DFT results

Compound, Case, Method, Remark, Shortest bond length O-Hf [Å], Longest bond length O-Hf [Å], Bond length O-Hf (to the adsorbate) [Å]
"HfO2 (amorphous, bare surface)", "surface O atom (bonded to 3 Hf, and to Hf of the adsorbate; 1.2 Å below the adsorbate-free surface's top heavy atom) beside reacted HfCl4 (split into Cl3Hf (on Hf and O) and Cl (on Hf)), adsorbate coverage of 0.84 per nm²", r2SCAN+rVV10, "one small patch, and a learned potential made the glass; other products may be lower", 2.27, 2.32, 2.15